Relaxed structures from a DFT study of interstitial O near the interface of amorphous HfO2 on amorphous InGa3Zn2O8

They can include metastable forms and reference structures, such as a clean host or a free molecule. Learned potentials proposed many of the starting structures, and made any amorphous part.

A periodic cell (Ga30Hf40In10O161Zn20, charge -1, net moment 1 μB), relaxed in r2SCAN:
261
Lattice="11 0 0 0 11 0 0 0 25.96" pbc="T T T"
O 6.232 8.351 0.016
Ga 0.896 4.843 0.127
Ga 1.756 9.313 0.45
O 0.577 1.321 0.472
O 4.504 5.696 0.732
O 4.4 10.978 0.697
O 10.364 5.884 0.889
O 3.458 8.459 0.932
Zn 4.839 1.871 1
In 9.789 2.433 1.132
O 0.103 8.35 1.137
O 7.707 9.912 1.298
O 1.83 5.528 1.639
Zn 7.322 0.818 1.717
O 7.17 5.767 1.711
Zn 7.006 7.888 1.778
In 9.721 9.741 1.925
O 1.318 10.372 1.98
Zn 5.68 4.531 2.053
Ga 4.511 9.742 2.098
Ga 1.469 1.258 2.155
O 3.214 2.02 2.199
O 6.248 2.613 2.18
Ga 0.498 6.792 2.264
O 0.647 3.01 2.437
In 3.481 6.729 2.43
O 9.345 0.828 2.499
O 8.837 7.679 2.472
O 8.968 3.736 2.604
Ga 8.856 5.637 2.611
Zn 2.605 3.833 2.703
O 5.238 8.024 2.876
O 5.844 0.043 2.993
O 1.769 7.821 3.132
O 4.228 4.877 3.389
O 10.595 5.806 3.548
Zn 7.578 2.881 3.632
O 3.511 10.109 3.624
Zn 4.139 1.015 3.707
Ga 1.674 9.636 3.712
Ga 0.136 4.067 3.89
O 10.183 9.612 4.048
O 1.193 0.706 4.104
O 8.216 5.952 4.414
In 10.095 0.754 4.52
Ga 6.744 10.625 4.512
O 1.873 4.281 4.594
In 8.956 7.927 4.578
Ga 5.376 7.844 4.741
O 7.019 8.857 4.811
O 3.477 6.88 4.915
O 8.033 0.93 4.985
O 10.246 2.937 5.049
O 6.624 3.489 5.148
Ga 3.459 5.021 5.174
O 3.69 1.981 5.259
Ga 7.178 5.133 5.623
O 1.601 9.259 5.573
O 5.877 6.4 5.748
O 5.848 0.245 6.006
In 1.914 1.259 6.016
Zn 5.064 2.863 6.201
Ga 2.735 7.988 6.162
O 4.542 8.659 6.405
O 9.71 7.882 6.515
O 10.82 0.314 6.587
Zn 10.988 9.312 6.641
Ga 7.454 1.098 6.788
Ga 10.437 3.37 6.814
O 4.074 4.497 6.861
Ga 4.726 10.36 7.128
O 1.065 2.656 7.323
O 10.509 5.116 7.326
O 7.904 5.165 7.347
O 3.014 0.001 7.394
Zn 5.642 7.219 7.434
O 6.308 2.3 7.615
O 9.089 2.289 7.6
Ga 9.107 6.58 7.658
O 2.012 7.395 7.74
O 8.297 10.736 7.816
Ga 9.925 0.591 8.232
Zn 0.916 5.842 8.299
O 7.385 7.621 8.267
O 5.755 10.374 8.644
In 7.693 3.568 8.716
O 0.373 9.79 8.666
Ga 4.205 4.633 8.792
O 4.536 6.621 8.906
Ga 7.435 9.397 8.878
Ga 2.175 10.311 8.891
Zn 1.759 2.631 9.034
Zn 5.459 1.505 9.205
O 3.76 2.838 9.168
O 10.195 6.869 9.244
Ga 2.842 7.361 9.468
O 6.001 4.585 9.627
O 2.358 5.435 9.619
O 3.443 9.154 9.571
O 1.936 0.747 9.973
Ga 10.712 8.663 10.024
O 9.913 0.978 10.064
O 7.177 2.006 10.117
O 8.94 9.301 10.148
In 6.325 6.615 10.196
O 8.867 4.127 10.478
O 6.422 8.812 10.509
O 1.333 7.815 10.619
Ga 9.553 5.842 10.711
Ga 4.853 9.866 10.666
O 4.83 0.688 10.81
O 1.138 3.113 10.781
Ga 8.315 0.896 11.041
Zn 0.496 0.415 11.167
In 3.294 1.976 11.22
O 8.142 6.828 11.21
Ga 1.843 4.783 11.429
Zn 7.21 3.437 11.568
O 3.536 4 11.716
O 10.979 5.294 11.709
Ga 7.953 8.774 11.71
O 5.064 6.668 11.865
O 0.073 9.581 11.877
In 10.268 3.119 12.044
O 7.715 10.646 12.244
O 4.493 9.341 12.378
O 8.337 2.076 12.528
Ga 4.732 5.049 12.534
Ga 1.126 8.019 12.509
O 10.958 1.263 12.834
O 2.104 6.298 12.837
O 2.777 0.902 12.922
O 6.244 4.129 12.984
Zn 5.677 8.041 13.184
O 1.268 3.684 13.358
O 10.577 7.376 13.41
O 7.582 8.211 13.401
Zn 10.348 10.387 13.485
Zn 3.451 10.197 13.631
O 9.698 4.179 13.827
Hf 0.249 5.493 13.894
Hf 7.418 0.79 14.111
Hf 1.546 1.897 14.126
O 2.097 8.598 14.065
O 4.3 5.23 14.382
Zn 8.912 7.406 14.544
O 5.73 2.018 14.707
Hf 3.171 6.906 14.719
O 8.918 10.652 14.772
O 4.91 7.926 14.963
Hf 5.747 4.01 15.052
O 0.531 10.794 15.055
O 6.111 10.598 15.254
O 8.466 2.115 15.366
O 1.662 5.647 15.388
O 3.03 2.427 15.483
O 3.29 10.566 15.518
O 7.342 5.046 15.597
O 10.074 5.934 15.629
O 0.389 2.186 15.784
Hf 9.142 4.066 15.834
Hf 9.94 0.833 16.142
Hf 4.589 0.979 16.106
O 7.941 7.836 16.163
Hf 1.561 9.451 16.157
Hf 6.165 8.842 16.408
O 2.704 7.668 16.605
O 10.992 8.099 16.697
O 5.398 3.956 17.027
O 10.961 4.115 17.076
Hf 0.692 6.2 17.111
Hf 1.84 3.007 17.154
O 10.121 10.367 17.525
O 5.953 1.22 17.584
O 5.479 7.184 17.555
O 8.444 4.254 17.738
Hf 9.133 8.478 17.734
Hf 6.862 5.627 17.809
O 9.523 1.803 17.92
O 3.504 1.869 17.867
O 4.927 9.718 17.885
O 7.485 9.686 17.86
O 2.128 10.117 17.882
O 2.188 4.831 18.033
Hf 3.693 8.066 18.439
O 1.074 1.835 18.581
O 8.243 6.841 18.694
Hf 5.273 2.859 18.801
Hf 10.074 3.625 18.926
O 10.753 5.756 18.926
O 1.656 7.505 18.968
Hf 6.359 10.931 19.159
Hf 10.018 0.368 19.308
Hf 2.663 0.514 19.308
O 6.072 4.783 19.416
O 10.142 8.431 19.523
O 3.836 6.462 19.685
O 6.905 2.123 19.783
O 4.624 0.932 19.965
Hf 1.779 5.622 19.967
O 3.236 9.411 20.071
O 8.26 10.81 20.078
O 0.775 10.785 20.166
O 8.877 4.517 20.283
O 4.167 3.448 20.416
O 0.73 3.903 20.362
O 9.878 2.053 20.468
Hf 9.466 6.499 20.474
Hf 0.985 8.763 20.478
O 6.057 9.696 20.845
O 2.381 1.567 21.147
Hf 4.738 5.33 21.207
Hf 7.611 3.252 21.289
O 0.422 6.816 21.268
O 8.033 7.669 21.322
Hf 0.586 2.265 21.542
O 2.66 5.633 21.775
Hf 7.946 9.619 21.759
O 10.085 9.609 21.792
Hf 4.328 9.03 21.885
Hf 4.238 2 21.995
O 6.647 4.903 21.977
O 5.272 7.176 22.045
O 2.264 8.492 22.145
O 6.253 2.124 22.498
O 9.133 5.711 22.505
O 4.279 10.95 22.527
O 8.758 2.765 22.89
O 4.282 3.95 22.868
Hf 7.253 6.651 22.997
O 0.393 0.911 23.236
O 0.565 3.396 23.155
Hf 1.663 6.833 23.165
O 8.487 10.846 23.42
O 7.106 8.702 23.457
O 0.031 8.232 23.622
Hf 10.421 10.23 23.617
Hf 9.749 4.319 23.825
O 3.257 1.753 23.997
O 4.217 8.92 24.045
O 3.237 6.196 24.309
Hf 7.189 2.16 24.392
O 0.289 5.749 24.412
O 5.851 5.937 24.497
Hf 3.991 10.883 24.585
O 6.115 0.305 24.716
Hf 1.329 2.029 24.726
Hf 4.167 4.386 24.772
O 8.499 6.736 24.786
O 8.079 3.96 24.962
O 1.505 7.882 25.1
Hf 7.456 9.866 25.15
O 2.013 10.602 25.068
Hf 4.578 7.401 25.347
O 5.513 2.966 25.41
Hf 10.283 7.415 25.384
O 9.542 9.44 25.359
O 10.709 3.464 25.523
O 2.35 3.747 25.495
Zn 7.303 5.493 25.8
O 8.252 1.34 25.937

A periodic cell (Ga30Hf40In10O161Zn20), relaxed in r2SCAN:
261
Lattice="11 0 0 0 11 0 0 0 25.96" pbc="T T T"
O 6.208 8.379 0.038
Ga 0.898 4.839 0.142
O 0.582 1.35 0.459
Ga 1.727 9.381 0.476
O 4.503 5.71 0.743
O 4.346 10.966 0.688
O 10.332 5.877 0.902
O 3.363 8.439 0.874
Zn 4.832 1.856 1.01
In 9.778 2.444 1.127
O 0.165 8.322 1.077
O 7.737 9.912 1.3
O 1.815 5.552 1.632
Zn 7.333 0.818 1.725
O 7.162 5.791 1.719
Zn 7.021 7.909 1.792
In 9.765 9.753 1.915
O 1.202 10.4 1.987
Zn 5.683 4.535 2.078
Ga 4.487 9.746 2.093
Ga 1.444 1.287 2.169
O 3.199 2.022 2.195
O 6.249 2.608 2.17
Ga 0.489 6.797 2.281
O 0.639 3.041 2.427
In 3.46 6.742 2.441
O 8.882 7.693 2.447
O 9.347 0.838 2.497
O 8.94 3.735 2.587
Ga 8.846 5.631 2.617
Zn 2.617 3.834 2.719
O 5.208 8.047 2.852
O 5.818 0.038 2.977
O 1.74 7.84 3.146
O 4.224 4.889 3.387
Zn 7.573 2.868 3.64
O 10.584 5.804 3.552
O 3.443 10.126 3.575
Zn 4.106 1.007 3.715
Ga 1.599 9.652 3.732
Ga 0.146 4.076 3.906
O 10.239 9.613 4.029
O 1.182 0.737 4.107
O 8.198 5.98 4.399
In 10.088 0.767 4.529
Ga 6.732 10.631 4.495
O 1.882 4.3 4.588
In 8.979 7.938 4.567
Ga 5.377 7.854 4.729
O 7.028 8.859 4.753
O 3.471 6.897 4.896
O 8.022 0.939 4.968
O 10.236 2.951 5.048
O 6.605 3.509 5.13
Ga 3.466 5.04 5.182
O 3.679 1.981 5.262
Ga 7.173 5.145 5.614
O 1.602 9.285 5.591
O 5.866 6.409 5.735
O 5.845 0.241 5.992
In 1.908 1.255 6.034
Zn 5.055 2.87 6.198
Ga 2.737 8.004 6.155
O 4.546 8.67 6.386
O 9.71 7.894 6.506
O 10.813 0.319 6.584
Zn 10.996 9.312 6.677
Ga 7.445 1.095 6.783
Ga 10.429 3.382 6.818
O 4.073 4.507 6.86
Ga 4.726 10.364 7.129
O 1.055 2.662 7.326
O 10.507 5.131 7.314
O 7.902 5.172 7.333
O 3.017 0.007 7.405
Zn 5.641 7.221 7.429
O 6.303 2.303 7.603
O 9.081 2.296 7.593
Ga 9.101 6.591 7.652
O 2.014 7.404 7.731
O 8.299 10.739 7.805
Ga 9.918 0.606 8.23
Zn 0.911 5.854 8.294
O 7.384 7.628 8.256
O 5.762 10.384 8.634
In 7.683 3.575 8.709
O 0.377 9.8 8.672
Ga 4.2 4.64 8.795
O 4.535 6.629 8.902
Ga 7.434 9.403 8.874
Ga 2.18 10.319 8.905
Zn 1.755 2.64 9.037
Zn 5.455 1.506 9.199
O 3.757 2.843 9.162
O 10.191 6.879 9.237
Ga 2.84 7.368 9.463
O 5.997 4.592 9.624
O 2.355 5.441 9.612
O 3.448 9.158 9.576
O 1.935 0.756 9.983
Ga 10.708 8.671 10.026
O 9.908 0.989 10.063
O 7.17 2.014 10.109
O 8.935 9.313 10.146
In 6.32 6.621 10.196
O 8.861 4.135 10.471
O 6.417 8.815 10.504
O 1.331 7.822 10.614
Ga 9.549 5.849 10.704
Ga 4.852 9.867 10.68
O 4.829 0.689 10.806
O 1.131 3.123 10.783
Ga 8.305 0.899 11.033
Zn 0.487 0.424 11.168
In 3.3 1.982 11.219
O 8.14 6.837 11.207
Ga 1.842 4.793 11.423
Zn 7.208 3.442 11.564
O 3.536 4.009 11.703
O 10.973 5.303 11.705
Ga 7.946 8.78 11.706
O 5.069 6.672 11.873
O 0.074 9.587 11.873
In 10.263 3.12 12.031
O 7.694 10.653 12.235
O 4.494 9.346 12.393
O 8.338 2.077 12.521
Ga 4.732 5.049 12.532
Ga 1.13 8.027 12.506
O 10.968 1.27 12.844
O 2.103 6.308 12.828
O 2.798 0.921 12.937
O 6.238 4.118 12.988
Zn 5.68 8.044 13.194
O 1.279 3.702 13.356
O 10.58 7.39 13.416
O 7.583 8.223 13.403
Zn 10.351 10.383 13.483
Zn 3.445 10.204 13.64
O 9.703 4.174 13.824
Hf 0.245 5.501 13.882
Hf 7.41 0.79 14.098
Hf 1.554 1.921 14.116
O 2.099 8.602 14.07
O 4.293 5.227 14.38
Zn 8.918 7.434 14.546
O 5.723 2.009 14.711
Hf 3.175 6.91 14.714
O 8.907 10.651 14.758
Hf 5.732 4.002 15.05
O 4.917 7.925 14.976
O 0.512 10.761 15.064
O 6.109 10.595 15.264
O 8.466 2.115 15.353
O 1.659 5.659 15.372
O 3.032 2.427 15.507
O 3.283 10.563 15.534
O 7.327 5.044 15.6
O 10.07 5.932 15.626
O 0.408 2.154 15.788
Hf 9.127 4.066 15.818
Hf 9.935 0.822 16.126
Hf 4.594 0.965 16.114
O 7.953 7.847 16.177
Hf 1.561 9.442 16.163
Hf 6.172 8.845 16.415
O 2.705 7.66 16.609
O 10.987 8.09 16.719
O 5.4 3.942 17.033
O 10.959 4.097 17.064
Hf 0.677 6.185 17.083
Hf 1.832 2.962 17.166
O 10.121 10.364 17.526
O 5.958 1.202 17.596
O 5.481 7.182 17.56
O 8.439 4.26 17.735
Hf 6.858 5.626 17.801
Hf 9.138 8.475 17.757
O 3.499 1.846 17.895
O 9.522 1.815 17.9
O 4.936 9.715 17.901
O 7.494 9.686 17.886
O 2.138 10.079 17.908
O 2.19 4.808 18.012
Hf 3.696 8.075 18.433
O 1.052 1.757 18.591
O 8.245 6.834 18.7
Hf 5.283 2.834 18.793
Hf 10.056 3.636 18.908
O 10.755 5.757 18.914
O 1.664 7.502 18.986
Hf 6.402 10.93 19.184
Hf 10.069 0.401 19.279
Hf 2.677 0.475 19.333
O 6.078 4.767 19.416
O 10.143 8.422 19.569
O 3.846 6.457 19.683
O 6.928 2.09 19.777
Hf 1.8 5.606 19.911
O 4.641 0.912 19.983
O 3.249 9.412 20.097
O 8.341 10.787 20.115
O 0.761 10.752 20.226
O 0.742 3.895 20.314
O 8.879 4.521 20.294
O 4.19 3.421 20.417
O 9.873 2.074 20.467
Hf 9.467 6.495 20.473
Hf 0.994 8.731 20.503
O 6.096 9.695 20.872
O 2.383 1.566 21.153
Hf 4.777 5.298 21.169
Hf 7.636 3.218 21.281
O 0.429 6.768 21.279
O 8.015 7.647 21.319
Hf 0.595 2.3 21.524
O 2.683 5.525 21.733
Hf 7.984 9.592 21.776
Hf 4.355 9.008 21.889
Hf 4.25 1.983 21.99
O 6.671 4.877 21.974
O 5.285 7.144 22.05
O 10.142 9.424 21.986
O 2.322 8.365 22.124
O 6.27 2.101 22.493
O 9.143 5.732 22.53
O 4.267 10.933 22.528
O 8.772 2.757 22.895
O 4.311 3.937 22.874
Hf 7.239 6.635 22.989
O 0.582 3.454 23.133
Hf 1.715 6.685 23.072
O 0.359 0.978 23.235
O 8.493 10.871 23.426
O 7.122 8.696 23.471
Hf 10.421 10.311 23.685
Hf 9.742 4.309 23.819
O 0.337 8.326 23.817
O 3.253 1.746 24
O 4.214 8.907 24.045
O 3.216 6.194 24.333
Hf 7.187 2.145 24.389
O 0.278 5.788 24.427
O 5.841 5.922 24.503
Hf 3.972 10.869 24.577
O 6.095 0.297 24.725
Hf 1.338 2.065 24.72
Hf 4.19 4.377 24.77
O 8.46 6.728 24.81
O 1.367 8.015 24.841
O 8.074 3.947 24.964
O 1.96 10.603 25.043
Hf 7.445 9.871 25.162
O 9.541 9.401 25.348
O 5.515 2.952 25.414
Hf 4.585 7.393 25.356
Hf 10.223 7.355 25.415
O 10.708 3.486 25.517
O 2.353 3.764 25.488
Zn 7.274 5.453 25.818
O 8.262 1.313 25.921

A periodic cell (Ga30Hf40In10O161Zn20, charge +2), relaxed in r2SCAN:
261
Lattice="11 0 0 0 11 0 0 0 25.96" pbc="T T T"
O 6.139 8.44 0.026
Ga 0.863 4.739 0.273
Ga 1.723 9.344 0.511
O 4.272 0.048 0.69
O 4.517 5.737 0.774
O 1.208 1.653 0.922
In 9.169 2.643 0.916
O 10.2 5.806 0.932
O 0.26 8.236 0.874
O 3.358 8.479 0.871
Zn 4.907 1.916 0.997
O 7.694 9.861 1.288
O 1.797 5.851 1.42
O 7.184 5.842 1.681
Zn 7.039 7.927 1.744
Zn 7.282 0.713 1.756
In 9.759 9.78 1.781
O 0.373 2.328 1.882
Ga 4.507 9.733 2.02
O 1.029 10.324 1.958
O 6.426 2.638 2.065
Zn 5.707 4.604 2.076
O 0.957 3.631 2.174
Ga 0.461 6.865 2.187
Ga 2.161 0.764 2.404
O 9.256 0.876 2.369
O 3.537 2 2.426
In 3.426 6.686 2.444
O 8.973 7.757 2.388
Ga 8.888 5.657 2.533
O 8.986 3.768 2.634
O 5.182 8.102 2.851
O 5.866 10.946 3.029
O 1.698 7.846 3.155
O 3.252 10.346 3.303
O 4.365 4.954 3.509
Zn 3.087 3.401 3.575
O 10.606 5.95 3.573
Zn 7.587 2.897 3.654
Ga 1.36 9.542 3.766
Zn 4.448 0.89 4.011
Ga 0.349 4.335 3.974
O 10.337 9.663 3.952
O 1.246 0.839 4.091
O 8.164 6.018 4.315
In 10.152 0.896 4.351
In 9.114 7.898 4.505
Ga 6.904 10.575 4.511
O 2.025 4.526 4.727
Ga 5.436 7.881 4.709
O 7.132 8.807 4.761
O 8.099 0.971 4.922
O 10.454 3.05 4.943
O 3.497 7.093 4.851
O 6.61 3.52 5.136
O 3.643 2.1 5.231
Ga 3.707 5.322 5.313
Ga 7.199 5.173 5.573
O 1.66 9.416 5.61
O 5.783 6.36 5.702
O 5.828 0.307 5.848
In 1.899 1.183 6.072
Ga 2.805 8.143 6.194
Zn 5.038 2.946 6.273
O 9.813 7.908 6.439
O 4.643 8.734 6.371
O 10.822 0.37 6.491
Ga 7.52 1.191 6.737
Zn 0.01 9.377 6.698
Ga 10.509 3.429 6.763
O 4.112 4.57 6.935
Ga 4.828 10.422 7.121
O 1.075 2.635 7.335
O 7.942 5.229 7.278
O 10.575 5.177 7.253
O 3.105 0.037 7.399
Zn 5.72 7.239 7.425
O 9.108 2.37 7.486
O 6.335 2.328 7.572
Ga 9.151 6.647 7.618
O 2.09 7.459 7.719
O 8.358 10.794 7.711
Ga 9.96 0.685 8.166
O 7.463 7.699 8.164
Zn 0.96 5.908 8.279
O 0.45 9.857 8.636
O 5.878 10.483 8.579
In 7.72 3.638 8.682
Ga 7.501 9.46 8.825
Ga 4.225 4.688 8.875
O 4.596 6.684 8.899
Ga 2.256 10.361 8.922
Zn 1.804 2.687 9.039
Zn 5.508 1.543 9.2
O 3.808 2.867 9.152
O 10.249 6.926 9.192
Ga 2.9 7.416 9.469
O 6.042 4.637 9.63
O 2.407 5.487 9.603
O 3.535 9.204 9.56
O 1.986 0.797 9.981
O 9.944 1.044 9.997
Ga 10.758 8.733 10.001
O 7.22 2.069 10.063
O 8.977 9.372 10.089
In 6.348 6.665 10.218
O 8.893 4.188 10.427
O 6.452 8.855 10.448
O 1.385 7.881 10.589
Ga 9.592 5.895 10.664
Ga 4.903 9.898 10.721
O 4.881 0.716 10.798
O 1.154 3.168 10.765
Ga 8.345 0.948 10.993
Zn 0.509 0.476 11.136
O 8.192 6.902 11.147
In 3.352 2.009 11.223
Ga 1.866 4.822 11.438
Zn 7.24 3.489 11.549
O 3.579 4.051 11.657
O 10.994 5.349 11.687
Ga 7.981 8.834 11.662
O 0.09 9.622 11.829
O 5.09 6.712 11.876
In 10.287 3.16 12.013
O 7.717 10.695 12.18
O 4.544 9.384 12.418
O 8.37 2.115 12.482
Ga 4.759 5.083 12.526
Ga 1.151 8.059 12.488
O 10.997 1.302 12.816
O 2.118 6.339 12.814
O 2.831 0.953 12.934
O 6.257 4.14 12.982
Zn 5.72 8.069 13.213
O 1.304 3.75 13.325
O 10.602 7.434 13.404
O 7.618 8.259 13.35
Zn 10.362 10.415 13.447
Zn 3.455 10.225 13.648
O 9.716 4.2 13.805
Hf 0.24 5.541 13.871
Hf 7.409 0.81 14.07
Hf 1.579 1.97 14.092
O 2.118 8.627 14.053
O 4.284 5.239 14.361
Zn 8.933 7.49 14.525
O 5.726 2.022 14.685
Hf 3.175 6.923 14.704
O 8.903 10.672 14.717
Hf 5.71 4.007 15.041
O 4.915 7.936 14.969
O 0.489 10.744 15.047
O 8.471 2.135 15.32
O 6.111 10.61 15.259
O 1.648 5.677 15.364
O 3.051 2.475 15.485
O 3.273 10.586 15.541
O 7.296 5.059 15.604
O 10.053 5.96 15.61
O 0.434 2.139 15.767
Hf 9.104 4.098 15.793
Hf 9.929 0.83 16.095
Hf 4.589 0.987 16.089
O 7.932 7.886 16.135
Hf 1.546 9.444 16.143
Hf 6.146 8.854 16.418
O 2.693 7.666 16.601
O 10.978 8.098 16.708
O 5.381 3.93 17.031
O 10.934 4.098 17.032
Hf 1.818 2.974 17.147
Hf 0.664 6.194 17.076
O 10.069 10.367 17.501
O 5.919 1.189 17.602
O 5.461 7.167 17.553
O 8.422 4.251 17.72
Hf 9.109 8.473 17.723
Hf 6.822 5.602 17.8
O 3.461 1.836 17.873
O 9.498 1.815 17.879
O 4.908 9.694 17.929
O 7.459 9.673 17.899
O 2.087 10.08 17.902
O 2.158 4.8 18.021
Hf 3.668 8.052 18.427
O 1.015 1.8 18.596
O 8.219 6.821 18.672
Hf 5.241 2.823 18.785
Hf 10.038 3.623 18.881
O 10.736 5.728 18.909
O 1.63 7.475 18.98
Hf 6.349 10.902 19.186
Hf 10.001 0.396 19.252
Hf 2.62 0.48 19.299
O 6.058 4.735 19.433
O 10.104 8.396 19.534
O 3.816 6.437 19.677
O 6.876 2.078 19.782
Hf 1.753 5.583 19.919
O 4.581 0.916 19.985
O 3.205 9.395 20.091
O 8.295 10.771 20.113
O 0.702 10.769 20.196
O 8.84 4.51 20.268
O 4.112 3.429 20.395
O 0.687 3.876 20.371
Hf 9.436 6.476 20.434
O 9.793 2.062 20.474
Hf 0.933 8.739 20.48
O 6.059 9.689 20.897
O 2.317 1.541 21.146
Hf 7.593 3.237 21.242
Hf 4.714 5.298 21.158
O 0.367 6.761 21.278
O 8.002 7.615 21.327
Hf 0.522 2.236 21.512
O 2.629 5.565 21.748
Hf 7.986 9.577 21.765
Hf 4.175 1.977 21.932
Hf 4.293 9.006 21.86
O 10.174 9.368 21.921
O 6.608 4.866 21.989
O 5.226 7.142 22.054
O 2.228 8.4 22.135
O 6.186 2.09 22.459
O 4.178 10.928 22.512
O 9.115 5.643 22.55
O 4.224 3.933 22.867
O 8.626 2.788 22.957
Hf 7.183 6.635 22.95
Hf 1.589 6.724 23.065
O 0.506 3.381 23.16
O 0.326 0.9 23.283
O 8.547 10.748 23.408
O 7.061 8.685 23.464
Hf 10.528 10.105 23.674
Hf 9.726 4.264 23.847
O 3.16 1.725 23.979
O 0.399 8.222 24.058
O 4.099 8.92 24.052
Hf 7.033 2.134 24.323
O 3.076 6.299 24.385
O 0.248 5.715 24.518
O 5.757 5.915 24.488
Hf 3.923 10.873 24.54
O 5.989 0.292 24.628
Hf 1.303 2.062 24.701
Hf 4.092 4.436 24.731
O 8.362 6.664 24.766
Hf 7.428 9.907 25.105
O 1.815 10.621 25.134
O 8.14 3.815 25.223
Hf 4.553 7.414 25.346
O 5.439 2.996 25.369
O 2.292 3.786 25.407
Hf 10.137 7.291 25.355
O 9.483 9.374 25.383
O 10.708 3.265 25.568
O 8.088 1.138 25.808
Zn 7.187 5.428 25.775
